Computed values

compound & system & theory & remark & harm. freq. [1/cm] \\
\hline
alpha-cristobalite SiO$_2$ (101) surface carrying 4.9 × 10¹⁴ single silanols/cm² & band of the Hf-Cl stretch of Cl bonded to Hf (the higher in wavenumber of 2 such; one mode per cell) at the reacting site after the step Si-O-H* + HfCl4 → Si-O-HfCl3* + HCl (earlier: SiCl4 binds at O-H and loses Cl as HCl, then H2O replaces the grafted group's Cl with OH, releasing HCl (three times)), cell covering 1.6 square nanometres & rev-vdW-DF2 & such values missed their lab check in r2SCAN+rVV10; the product may have lower forms; less sure, as it couples to atoms that were held & 366 \\